Formula	Case	Functional	Remark	Core-level O 1s binding-energy shift (relative to its element's mean in the defect-free film) [eV]
amorphous oxide of In and Zn in the atomic ratio 5:1	O atom (neighbours In at 2.11 Å (which has 5 O), In at 2.16 Å (5 O), In at 2.18 Å (6 O), In at 2.49 Å (6 O); 3.35 Å from the defect) at an O vacancy with one H 2.8 Å away (charge -1; as H on metal; the missing O was bonded to 2 In and 1 Zn; the metals nearest to the vacant site are In at 1.8 Å, Zn at 1.9 Å, In at 2.5 Å, Zn at 2.7 Å and In at 3.6 Å)	LAK ΔSCF on r2SCAN geometries	not checked against measurements; a learned potential made the glass; it may ionize in a larger cell; metals trap two of the electrons, and in HSE06 such forms are almost never as stable as charge +1; without the cell's charged background, about 0.2 eV higher per unit of positive charge	-0.20